bixbyite indium(III) oxide, Li_In, charge -1, spin 1/2, on the In site with 6 O at a mean 2.19 Å, about C1 symmetry, nucleus: In with 6 O at 2.13 to 2.28 Å, 4.77 Å from the atom with the most spin
functional: DD-PBE0 on HSE06 geometries
remark: this charge is never the stable one; the isotropic part lacks core polarization
A_iso(¹¹⁵In): -35.8 MHz
axial component of the ¹¹⁵In hyperfine tensor, (A∥ − a_iso)/2: 1.62 MHz

tetragonal (P42/nmc) Hf0.5Zr0.5O2 with Ba on 3.12% of the cation sites and compensating vacancies on 1.56% of the O sites, clamped to the polar phase's (001) plane at -3% biaxial strain, in its own lowest orientation, one quasi-random Zr16Hf15BaO63 cell
functional: PBEsol
remark: not checked against measurements; the tetragonal cell is distorted, and is tetragonal only on average
shortest pseudocubic lattice parameter: 4.886 Å
second-longest pseudocubic lattice parameter: 5.104 Å
longest pseudocubic axis: 5.272 Å

gallium(III) phosphide (GaP), Hf_Ga, charge +1, no free-carrier scattering, 1e20 defects/cm³
functional: r²SCAN + T-matrix and Boltzmann transport
remark: this method missed its lab check on dopants that give free carriers; the defect's scattering is probably a little low
LTC at 300 K with a 20 nm boundary MFP: 5.68 W m-1 K-1
LTC at 300 K with a 100 nm boundary MFP: 10.9 W m-1 K-1
LTC at 300 K with a 1000 nm boundary MFP: 18.0 W m-1 K-1

the Al adatom on Al/Pt-terminated fluorite PtAl2(110), ideal cut
functional: RPBE + transition-state theory with r²SCAN vibrations
remark: the same calculation in r2SCAN missed its lab check on pure metals' adatoms; this ideal face wouldn't be stable in equilibrium
log10 of the defect diffusion coefficient in cm²/s at 300 °C perpendicular to [-110]: -13.6

oxygen vacancy in 2:1:1 amorphous In-Ga-Zn oxide (In:Ga:Zn cation ratio), mean over sites, Fermi level at the conduction band minimum, against ½O2
functional: HSE06 (relaxed in HSE06)
remark: a learned potential made the glass; not checked against measurements
E_form, charge state +2: 3.00 eV

polar orthorhombic (Pca21) Hf0.5Zr0.5O2 with Ge on 6.25% of the cation sites, (001) film at +2% biaxial strain, one quasi-random Hf15Zr15Ge2O64 cell, single domain, axis 1 the long one and 3 along the polarization as counted from fluorite
functional: PBEsol
remark: not checked against measurements
C44: 75 GPa
C55: 29 GPa
C66: 75 GPa

SiBr2CH3* → CH3* + SiBr2* on Si-terminated NbSi2(10-12)
functional: rev-vdW-DF2
remark: this method missed its lab check
transition-state energy relative to the adsorbed reactant: 1.02 eV

the gas-phase reaction Sc(tBu)3 → ScH(tBu)2 + Me2C=CH2
functional: transition-state theory on PBE0-D3(BJ)
remark: not checked against measurements; the saddle lies below the separated products
log10 of the HPL rate constant k∞ in s⁻¹ at 200 °C: 5.0
log10 of the HPL rate constant k∞ in s⁻¹ at 300 °C: 6.5
log10 of the HPL rate constant k∞ in s⁻¹ at 400 °C: 7.6

P42/nmc Hf0.5Zr0.5O2 containing 6.25 cation% Y, compensating O vacancies on 1.56% and further uncompensated O vacancies on 3.12% of the O sites, stress-free, one quasi-random Hf15Zr15Y2O61 cell
functional: HSE06 on r²SCAN+rVV10 geometries
remark: not checked against measurements
theoretical band gap (counting any defect levels): 1.90 eV

a-InGaZnO4 (low density, 5.24 g/cc), Zn atom (bonded to 4 O at 1.89 to 2.05 Å) (the lower in coupling of 2 such), defect-free, quenched sample 1
functional: r²SCAN with semicore states
remark: such values missed their lab check; a learned potential made the glass
zinc-67 quadrupolar coupling C_Q: 17.5 MHz

HCl adsorption on fluorinated rutile-phase GeO2(110) (5.6 F_t and 5.6 F_br per nm²), coverage 0.93 per nm², intact
functional: rev-vdW-DF2//r²SCAN+rVV10
remark: not checked against measurements; depends on the slab's thickness
energy of adsorption, negative when adsorption is favorable: -0.23 eV

germanium (Ge) (space group Fd-3m, No. 227), Ge PKA, bonded to 4 Ge, 144-atom cell at 0 K, kicked about 3° off [100], 52° from pointing at a bonded neighbour, on a line that passes 1.9 Å from the Ge atom 1.5 Å ahead, one trajectory after a recoil of 17.2 eV
functional: r²SCAN molecular dynamics
PE at 59.53 fs, referenced to the perfect lattice: 8.94 eV
PE at 89.51 fs, referenced to the perfect lattice: 11.04 eV
PE at 133.52 fs, referenced to the perfect lattice: 12.70 eV
PE at 201.02 fs, referenced to the perfect lattice: 13.62 eV
PE at 297.63 fs, referenced to the perfect lattice: 11.22 eV
PE at 446.23 fs, referenced to the perfect lattice: 10.01 eV

gas-phase reaction Ir(allyl)(cod) → Ir(cod) + allyl, cod: 1,5-cyclooctadiene
functional: a collision-limit estimate on CCSD(T)//PBE0-D3(BJ)
remark: not checked against measurements; the program warned about an electronic state
common logarithm of an upper bound on the high-pressure-limit rate constant in s⁻¹ at 200 °C: -22.4
common logarithm of an upper bound on the high-pressure-limit rate constant in s⁻¹ at 300 °C: -15.0
common logarithm of an upper bound on the high-pressure-limit rate constant in s⁻¹ at 400 °C: -9.8

O adsorbed on clean Al(111), coverage 10.9 nm⁻², removal of one surface atom as AlO(g), 0.83 nm² cell
functional: rev-vdW-DF2//r²SCAN+rVV10
remark: not checked against measurements; an upper bound
ΔE_removal at the most favorable site found, with any ligands drawn from the surface: 6.19 eV

the gas-phase reaction Co(iPr-amd)2 + H2 → CoH(iPr-amd) + HiPr-amd, iPr-amd: N,N'-diisopropylacetamidinato
functional: transition-state theory on PBE0-D3(BJ)
remark: not checked against measurements; the saddle lies below the separated products; oxidative addition wasn't searched
base-10 logarithm of the per-molecule reaction rate in s⁻¹ at 200 °C and p(co-reactant) = 100 Pa: -3.1
base-10 logarithm of the per-molecule reaction rate in s⁻¹ at 300 °C and p(co-reactant) = 100 Pa: -2.0
base-10 logarithm of the per-molecule reaction rate in s⁻¹ at 400 °C and p(co-reactant) = 100 Pa: -1.2

reaction Ru(cod)(CO)3(g) + 2 H2(g) → Ru(s) + 4 C2H4(g) + 3 CO(g), cod: 1,5-cyclooctadiene
functional: optB88-vdW//rev-vdW-DF2
remark: this method missed its lab check, putting depositions too far uphill
reaction energy (electronic): 3.62 eV
Δ_rG at 200 °C, p_i = 1 bar for every gas: 0.08 eV
Δ_rG at 300 °C, p_i = 1 bar for every gas: -0.64 eV
Δ_rG at 400 °C, p_i = 1 bar for every gas: -1.34 eV